β-Si3N4(0001) with 6.0 NH2 and 6.0 NH per nm², N atom (in C7H13HfN2; bonded to 2 C and Hf; accepting an H bond from N) of the adsorbed product of the step N-Hf(C5H5)(NMe2)2* + NH3 → N-Hf(C5H5)(NH2)(NMe2)* + HNMe2 (earlier: HfCp(NMe2)3 binds at N-H and loses NMe2 as HNMe2), coverage 0.67 per nm² by PBEsol ΔSCF on r²SCAN+rVV10 geometries (remark: not checked against measurements; the product may have lower forms) -> core-level N 1s binding-energy shift (relative to N bonded to 2 C and Hf in gaseous HfCp(NMe2)3, a mean over 3 such atoms) -1.08 eV